First-principles data

Q: What does LAK on r2SCAN geometries give for an In atom (bonded to 6 O; 2.74 Å from the defect) at interstitial H (charge -1; as a hydroxyl; nearest metals In at 2.6 Å, In at 2.6 Å, Ga at 2.7 Å, In at 2.7 Å and Ga at 3.0 Å) in a-InGaZnO (In:Ga:Zn = 3:2:1) (remark: such values missed their lab check, which had only other elements; a learned potential made the glass; it may ionize in a larger cell; metals trap two of the electrons, and in HSE06 such forms are almost never as stable as charge +1)?
A: The quadrupole coupling C_Q of ¹¹⁵In is -126 MHz.

Q: What does LAK on r2SCAN geometries give for an In atom (bonded to 4 O; 3.82 Å from the defect) at an O vacancy (charge +2; the missing O was bonded to 1 In, 1 Ga and 1 Zn; nearest metals Zn at 2.7 Å, Zn at 2.7 Å, Ga at 2.8 Å, In at 3.1 Å and Ga at 3.6 Å) in amorphous In-Ga-Zn oxide (In:Ga:Zn = 2:1:2) (remark: such values missed their lab check, which had only other elements; a learned potential made the glass; includes a lasting rearrangement of the glass; the sign means little, as η is near 1)?
A: The quadrupole coupling C_Q of ¹¹⁵In is 167 MHz.

Task: estimate the HSE06 on r2SCAN geometries result for an In atom (bonded to 6 O at 2.10 to 2.33 Å) in a-InGaZnO (In:Ga:Zn = 10:1:1) (sample 6, generated by quenching, no defect introduced) (remark: such values missed their lab check, which had only other elements; a learned potential made the glass).
Answer: quadrupole coupling C_Q of ¹¹⁵In -244 MHz

Task: estimate the HSE06 on r2SCAN geometries result for an In atom (bonded to 6 O; 2.63 Å from the defect) at interstitial H (charge +1; as a hydroxyl; nearest metals In at 2.6 Å, In at 2.6 Å, In at 2.6 Å, In at 2.7 Å and In at 2.8 Å) in In2O3 with an amorphous structure (remark: such values missed their lab check, which had only other elements; a learned potential made the glass).
Answer: quadrupole coupling C_Q of ¹¹⁵In -146 MHz

Q: What does r²SCAN give for an In atom (bonded to 5 O at 2.00 to 2.25 Å) in a-InGaZnO (In:Ga:Zn = 4:1:1) (sample 5, generated by quenching, no defect introduced) (remark: such values missed their lab check, which had only other elements; a learned potential made the glass; the sign means little, as η is near 1)?
A: The quadrupole coupling C_Q of ¹¹⁵In is -298 MHz and the field-gradient asymmetry η is 0.91.

Task: estimate the LAK on r2SCAN geometries result for an In atom (neighbours O at 2.02, 2.02, 2.13 and 2.17 Å; nearest metal Zn at 3.23 Å; 2.23 Å from the defect) at an O vacancy (charge +2; the missing O was bonded to 2 In and 2 Zn; nearest metals Zn at 2.1 Å, In at 2.2 Å, In at 2.4 Å, Zn at 3.1 Å and In at 3.8 Å) in a-InGaZnO (In:Ga:Zn = 3:1:1) (remark: such values missed their lab check, which had only other elements; a learned potential made the glass).
Answer: quadrupole coupling C_Q of ¹¹⁵In -345 MHz and field-gradient asymmetry η 0.71

Task: estimate the r²SCAN result for an In atom (bonded to 6 O; 3.63 Å from the defect) at an O vacancy holding two H (charge 0; as two H on metals; the missing O was bonded to 1 In and 2 Zn; nearest metals Zn at 1.9 Å, In at 2.1 Å, Zn at 2.1 Å, Zn at 2.8 Å and Zn at 3.0 Å) in a-InGaZnO (In:Ga:Zn = 5:1:6) (remark: such values missed their lab check, which had only other elements; a learned potential made the glass; includes a lasting rearrangement of the glass).
Answer: quadrupole coupling C_Q of ¹¹⁵In -101 MHz and field-gradient asymmetry η 0.63

Q: What does r²SCAN give for an In atom (with a share of the trapped electrons; neighbours O at 2.15, 2.26 and 2.31 Å; nearest metal Ga at 2.86 Å; 1.5 Å from the defect) at an O vacancy (charge 0; the missing O was bonded to 1 In and 2 Ga; nearest metals In at 1.5 Å, Ga at 1.9 Å, In at 3.2 Å, Ga at 3.2 Å and Ga at 3.4 Å) in non-crystalline In-Ga oxide of metal composition In:Ga = 2:1 (remark: such values missed their lab check, which had only other elements; a learned potential made the glass; includes a lasting rearrangement of the glass; the sign means little, as η is near 1)?
A: The quadrupole coupling C_Q of ¹¹⁵In is 370 MHz and the field-gradient asymmetry η is 0.86.

Q: What does LAK on r2SCAN geometries give for an In atom (with a share of the trapped electrons; neighbours O at 2.13, 2.20, 2.22 and 2.29 Å; nearest metal In at 2.85 Å; 2.49 Å from the defect) at interstitial H (charge -1; as a hydroxyl; nearest metals Zn at 2.5 Å, In at 2.5 Å, Zn at 2.6 Å, In at 2.7 Å and Zn at 2.7 Å) in non-crystalline In-Zn oxide of metal composition In:Zn = 1:3 (remark: such values missed their lab check, which had only other elements; a learned potential made the glass; it may ionize in a larger cell; metals trap two of the electrons, and in HSE06 such forms are almost never as stable as charge +1; the sign means little, as η is near 1)?
A: The quadrupole coupling C_Q of ¹¹⁵In is -220 MHz and the field-gradient asymmetry η is 0.85.

Q: What does r²SCAN give for an In atom (bonded to 5 O at 2.04 to 2.21 Å) in non-crystalline In-Ga oxide of metal composition In:Ga = 3:1 (sample 8, generated by quenching, no defect introduced) (remark: such values missed their lab check, which had only other elements; a learned potential made the glass; the sign means little, as η is near 1)?
A: The quadrupole coupling C_Q of ¹¹⁵In is -188 MHz and the field-gradient asymmetry η is 0.94.

Task: estimate the LAK on r2SCAN geometries result for an In atom (bonded to 6 O; to 5 O without the defect; 3.54 Å from the defect) at an O vacancy (charge 0; the missing O was bonded to 2 In, 1 Ga and 1 Zn; nearest metals Zn at 1.6 Å, Ga at 1.7 Å, In at 2.4 Å, In at 2.6 Å and In at 3.5 Å) in a-InGaZnO (In:Ga:Zn = 2:3:1) (remark: such values missed their lab check, which had only other elements; a learned potential made the glass; the sign means little, as η is near 1).
Answer: quadrupole coupling C_Q of ¹¹⁵In 255 MHz

Task: estimate the r²SCAN result for an In atom (neighbours O at 2.18, 2.19, 2.20, 2.20 and 2.23 Å; H at 1.92 Å; nearest metal In at 3.03 Å; 1.92 Å from the defect) at an O vacancy holding one H (charge -1; as H on metal; the missing O was bonded to 3 In; nearest metals In at 1.7 Å, In at 1.9 Å, In at 2.2 Å, In at 3.3 Å and In at 3.7 Å) in non-crystalline In-Zn oxide of metal composition In:Zn = 2:1 (remark: such values missed their lab check, which had only other elements; a learned potential made the glass; it may ionize in a larger cell; metals trap two of the electrons, and in HSE06 such forms are almost never as stable as charge +1).
Answer: quadrupole coupling C_Q of ¹¹⁵In 94 MHz and field-gradient asymmetry η 0.62